First-principles data

silicon, substitutional yttrium atom, charge 0, spin 1/2, about C1 symmetry, nucleus: Si with 4 Si at 2.32 to 2.37 Å, 2.32 Å from the atom with the most spin by DD-PBE0 on HSE06 geometries (remark: sensitive to the k-mesh; the isotropic part lacks core polarization) → ²⁹Si a_iso -36.6 MHz, ²⁹Si anisotropic HFCC A_aniso (A∥ = A_iso + 2A_aniso) -2.45 MHz
4H-silicon carbide (space group P6₃mc), boron–oxygen defect pair (B_C–Oᵢ), 4H polytype, charge 0, spin 1/2, on the hexagonal site of C, about Cs symmetry, nucleus: Si with 1 O at 1.85 Å, 3 C at 1.86 to 1.91 Å and 1 B at 2.09 Å, 2.09 Å from the atom with the most spin by DD-PBE0 on HSE06 geometries (remark: this charge is never the stable one; the isotropic part lacks core polarization) → ²⁹Si a_iso -55.2 MHz, ²⁹Si anisotropic HFCC A_aniso (A∥ = A_iso + 2A_aniso) -17.7 MHz